{"formula": "Hf3Al4B2", "sg": "R32", "xc": "hybrid DFT (HSE06)", "remark": "doubtful: the cell and its end members may not have kept one structure", "alloy formation enthalpy from the P6/mmm parent compounds HfB2 and HfAl2 [meV per atom]": 346.8}